Crystal & Symmetry & Case & Theory & Remark & Result \\
\hline
(110)-oriented Fe$_{3}$NiB$_{2}$ surface & Fmm2, orthorhombic & 5.4 Å film & DFT (PBEsol) & - & near-Fermi-level density of states (DOS, window half-width ≈ 0.2 eV) 0.720 states/eV per atom; spin polarisation of the electronic states near the Fermi level -46.58 %; largest local magnetic moment (spin contribution) 2.553 μ_B \\
(010)-oriented HfZrN$_{2}$ surface & C2/m, monoclinic & 8.1 Å film & DFT (PBE) & doubtful & near-Fermi-level density of states (DOS, window half-width ≈ 0.2 eV) 0.610 states/eV per atom \\
(100)-oriented LiFeP surface & P4/nmm, tetragonal & 9.2 Å film & DFT (PBEsol) & doubtful & near-Fermi-level density of states (DOS, window half-width ≈ 0.2 eV) 0.686 states/eV per atom \\
2H-NbS$_{2}$ & P6$_{3}$/mmc, hexagonal & isolated sheet, 4 layers & PBE+D3(BJ) & - & near-Fermi-level density of states (DOS, window half-width ≈ 0.2 eV) 0.852 states/eV per atom \\
LaH2 & - & (111) film, about 10 Å thick, with Br for the outermost H & DFT (PBE) & - & near-Fermi-level density of states (DOS, window half-width ≈ 0.2 eV) 0.275 states/eV per atom \\
(010)-oriented NiAl$_{3}$ surface & C2/m, monoclinic & 6.9 Å film & rev-vdW-DF2 & - & near-Fermi-level density of states (DOS, window half-width ≈ 0.2 eV) 0.479 states/eV per atom \\
(100)-oriented rutile MoO$_{2}$ surface & - & 7.0 Å film & DFT-LDA & doubtful & near-Fermi-level density of states (DOS, window half-width ≈ 0.2 eV) 0.821 states/eV per atom; spin polarisation of the electronic states near the Fermi level 4.08 %; largest local magnetic moment (spin contribution) 0.584 μ_B \\
(11$\bar{2}$0)-oriented Si$_{3}$C$_{2}$Sn surface & P3m1, trigonal & 5.3 Å film & DFT (PBE) & - & near-Fermi-level density of states (DOS, window half-width ≈ 0.2 eV) 0.402 states/eV per atom \\
(0001)-oriented hcp Cu surface & - & 16.5 Å film & DFT (PBEsol) & - & near-Fermi-level density of states (DOS, window half-width ≈ 0.2 eV) 0.340 states/eV per atom \\
IrCoAl$_{2}$ & - & (110) thin film, about 8 Å thick & DFT (PBEsol) & - & near-Fermi-level density of states (DOS, window half-width ≈ 0.2 eV) 0.621 states/eV per atom \\
Fe & Fm$\bar{3}$m, cubic & - & DFT (PBE) & - & near-Fermi-level density of states (DOS, window half-width ≈ 0.2 eV) 1.479 states/eV per atom; Fermi velocity averaged over the Fermi surface 3.735 10⁵ m/s; spin polarisation of the electronic states near the Fermi level 15.48 % \\
CoNiRu & Imm2, orthorhombic & - & DFT (PBEsol) & - & near-Fermi-level density of states (DOS, window half-width ≈ 0.2 eV) 1.227 states/eV per atom; Fermi velocity averaged over the Fermi surface 2.542 10⁵ m/s \\
(110)-oriented HfW$_{2}$CrN$_{2}$ surface & P4mm, tetragonal & 4.3 Å film & DFT (PBEsol) & doubtful & near-Fermi-level density of states (DOS, window half-width ≈ 0.2 eV) 0.680 states/eV per atom \\
CoCu2 & - & (0001) film, about 13 Å thick ({111} on the underlying cubic axes) & DFT (PBE) & - & near-Fermi-level density of states (DOS, window half-width ≈ 0.2 eV) 0.889 states/eV per atom; spin polarisation of the electronic states near the Fermi level -62.05 %; largest local magnetic moment (spin contribution) 1.699 μ_B \\
Ta2NbC3 & Immm & (010) surface, 6.7 Å film & DFT-LDA & - & near-Fermi-level density of states (DOS, window half-width ≈ 0.2 eV) 0.397 states/eV per atom \\
(0001)-oriented Ni$_{3}$S$_{2}$ surface & R32, rhombohedral & 9.3 Å film & DFT (PBEsol) & - & near-Fermi-level density of states (DOS, window half-width ≈ 0.2 eV) 0.863 states/eV per atom \\
(11$\bar{2}$0)-oriented Ti$_{2}$NO surface & R$\bar{3}$m, rhombohedral & 4.5 Å film & DFT (PBE) & - & near-Fermi-level density of states (DOS, window half-width ≈ 0.2 eV) 0.786 states/eV per atom \\
(001)-oriented NbIrSi surface & Pnma, orthorhombic & 3.6 Å film & revPBE & - & near-Fermi-level density of states (DOS, window half-width ≈ 0.2 eV) 1.056 states/eV per atom \\
Rb$_{2}$SbCl$_{6}$ & - & (111) thin film, about 12 Å thick, with K for the outermost Rb & DFT (PBEsol) & - & near-Fermi-level density of states (DOS, window half-width ≈ 0.2 eV) 0.373 states/eV per atom \\
(001)-oriented ZrTi$_{4}$N$_{5}$ surface & Immm, orthorhombic & 7.6 Å film & DFT (PBE) & - & near-Fermi-level density of states (DOS, window half-width ≈ 0.2 eV) 0.559 states/eV per atom \\
NiCu3 & C2/m & - & DFT (PBEsol) & - & near-Fermi-level density of states (DOS, window half-width ≈ 0.2 eV) 0.516 states/eV per atom; Fermi velocity averaged over the Fermi surface 5.075 10⁵ m/s \\
PtNiAl2 & Pmn21 & (100) surface, 8.2 Å film & DFT (PBEsol) & - & near-Fermi-level density of states (DOS, window half-width ≈ 0.2 eV) 0.422 states/eV per atom \\
(11$\bar{2}$0)-oriented Ni$_{2}$PAs surface & P$\bar{6}$m2, hexagonal & 5.2 Å film & DFT (r2SCAN) & - & near-Fermi-level density of states (DOS, window half-width ≈ 0.2 eV) 0.607 states/eV per atom \\
(110)-oriented TiMg surface & Pm$\bar{3}$m, cubic & 7.1 Å film & DFT (PBE) & - & near-Fermi-level density of states (DOS, window half-width ≈ 0.2 eV) 1.707 states/eV per atom \\